DFT results

| compound | space group | system | method | remark | result |
|---|---|---|---|---|---|
| substitutional fluorine impurity (F_O) in amorphous In-Ga-Zn-O of composition In:Ga:Zn = 1:3:6 | - | - | DD-PBE0 | a learned potential made the glass; not checked against measurements; some of its traps are shallow in r2SCAN, and may ionise in a larger cell | standard deviation over sites of the transition level (+1/-1) 0.20 eV |
| non-crystalline Ga-Zn oxide of metal composition Ga:Zn = 1:5 | - | Zn atom (with a share of the trapped electrons; neighbours O at 1.92, 1.97 and 2.11 Å; nearest metal Zn at 2.38 Å; 1.75 Å from the defect) at an O vacancy (charge 0; the missing O was bonded to 4 Zn; nearest metals Zn at 1.6 Å, Zn at 1.7 Å, Zn at 1.9 Å, Zn at 2.4 Å and Zn at 3.1 Å) | HSE06 on r2SCAN geometries | such values missed their lab check; a learned potential made the glass | quadrupole coupling C_Q of ⁶⁷Zn 21.6 MHz; field-gradient asymmetry η 0.25 |
| gaseous Co(CO)3(NO) | - | name: tricarbonyl(nitrosyl)cobalt | ωB97M-V//ωB97X-D3(BJ) | not checked against measurements; unsure, as CCSD(T) disagrees; spin-contaminated | adiabatic ionization energy 7.56 eV |
| Cu | Fm-3m | cleavage through a sheet of La on Cu sites in the (100) plane, 3.92 La per nm² or 1 per 4 primitive cells of the plane, neutral cell, cut between atomic planes 1.79 Å apart | PBEsol on rescaled r2SCAN geometries | not checked against measurements | relaxed work of separation (both faces together) 1.618 J/m² |